Formula  Symmetry  Case  Functional  E_surf [J/m^2]
trigonal CaBe2As2 (calcium beryllium arsenide)  P-3m1  (01-11) facet  DFT (r2SCAN)  0.47
monoclinic SiTeSe  Cc  (010) facet  r2SCAN+rVV10  0.58
orthorhombic Zr3Ni2Si3 (zirconium nickel silicide)  Cmcm  (041) facet, without spin polarization  DFT (r2SCAN)  2.12
Fe2Cr3O12  P-1  (01-1) surface  r2SCAN+U  0.26